Crystal  Case  Theory  Y IAO atomic charge [e]  IAO partial charge summed over the malonate ligand [e]  Mean IAO fragment charge per aquo ligand [e]  Hydroxide ligand IAO charge [e]  IAO charge on the most positive H [e]
aqueous [Y(C3H2O4)(OH)(H2O)4]  pentagonal bipyramidal, singlet, ligand bound by 2 carboxyl O; ligand, in any protonation state: malonate  ωB97M-V/SMD//B3LYP-D4 with no outer waters  1.35  -1.47  0.16  -0.52  0.433